We ran r²SCAN on InAlSb2 in R3m (on the lattice of InGaSb2) and found that its mean distance to the nearest neighbour is 2.720 Å and its mean distance from the Al site to its 4 nearest neighbours is 2.707 Å. We ran GGA-PBEsol on In5As3O3 in Pmm2 and found that its bulk modulus is 47 GPa.